DFT results

Task: estimate the mBJ result for K₅AgO₂Se (P4/mmm).
Answer: me* 0.78 m₀